Calculated properties

formula; symmetry; system; theory; remark; result
KAl7Si2F30; P-3; -; r2SCAN meta-GGA; with most of the surface rearranged; "Wulff shape elongation 1; equilibrium crystal shape (ECS) flatness 1.68; dominant facet family's share of the equilibrium crystal shape (ECS) area 45 %; Wulff-shape surface energy Σγ_hkl A_hkl/ΣA_hkl 0.62 J m⁻²; E_form (5 nm NP) -3.644 eV atom⁻¹; sphericity (Wulff construction) 0.84"
Zr2B3Bi; P-6m2; spin polarisation off; r2SCAN+rVV10; -; "density 7.94 g/cm³; cohesive energy of the solid 6.42 eV atom⁻¹; density of states at the Fermi energy 0.225 per eV per atom"
GdAl23GeSi5O48; Pm; -; r2SCAN meta-GGA; -; E 278 GPa
Sn6SiO8; P6_3mc; -; HSE06 hybrid DFT; -; calculated bandgap 2.5 eV
copper palladium oxide CuPdO2; Pmmm; -; r2SCAN meta-GGA; -; "density 7.20 g/cm³; E_hull (compound itself excluded from the hull) 35 meV per atom; cohesive energy of the solid 4.10 eV atom⁻¹; density of states at the Fermi energy 0.16 per eV per atom"
Heusler Ru2ZrSn; -; -; r2SCAN meta-GGA; -; mean atomic volume 17 A^3/atom
cesium yttrium telluride CsY3Te4; R-3m; -; r2SCAN+rVV10; -; mean atomic volume 34 A^3/atom
Ca3Mn2(CN2)5; C2/m; -; r2SCAN+rVV10; -; electron effective mass m* 2.00 m_e